We ran DFT (PBEsol) on CsHgN$_3$O$_6$ [R3, no. 146] (-1.5% isotropic strain within the (0001) plane) (remark: doubtful) and found that its direction-averaged hole mass m$_h$ (harmonic mean) is 1.265 m_e. When Cs$_2$YScSe$_4$ [P$\bar{3}$m1, no. 164] is calculated with r2SCAN meta-GGA, the direction-averaged hole mass m$_h$ (harmonic mean) is 0.570 m_e, the shear modulus (VRH average) is 23.87 GPa, the aggregate Young's modulus Y (VRH) is 59.72 GPa, the elastic stiffness coefficient c$_{11}$ is 69.64 GPa and the elastic stiffness coefficient c$_{12}$ is 24.59 GPa. We ran TASK on Li$_2$UO$_4$ (lithium monouranate) [I4/mmm, no. 139] and found that its direction-averaged hole mass m$_h$ (harmonic mean) is 3.425 m_e. When ZrGeO$_4$ (zirconium orthogermanate) [P4/nbm, no. 125] (-1% isotropic strain within the (001) plane) is calculated with HSE06 hybrid DFT (remark: doubtful), the direction-averaged hole mass m$_h$ (harmonic mean) is 1.985 m_e. We ran r2SCAN meta-GGA on Sr$_2$Ta$_2$O$_7$ (strontium pyrotantalate) [Cmc2$_1$, no. 36] (remark: doubtful) and found that its direction-averaged hole mass m$_h$ (harmonic mean) is 1.897 m_e. We ran DFT-LDA on MgZnPbTiO6 [R3] (on the lattice of MgZnPbMnO6) and found that its direction-averaged hole mass m$_h$ (harmonic mean) is 2.010 m_e. We ran mBJ on Ag$_2$HfWO$_6$ [Fm$\bar{3}$m, no. 225] (remark: doubtful) and found that its direction-averaged hole mass m$_h$ (harmonic mean) is 1.797 m_e. We ran r²SCAN-L on LaLuO$_3$ (lanthanum lutetium oxide) [Imma, no. 74] and found that its direction-averaged hole mass m$_h$ (harmonic mean) is 1.022 m_e.